Simulation summary

At the r2SCAN, from the optical spectrum level, Y₃MgIn₂ (space group P3̄m1, no. 164) shows a plasma frequency of the conduction electrons of 2.34 eV. At the r2SCAN+U level, K2NiO2 (space group I4/mmm) shows a bulk modulus of 34 GPa.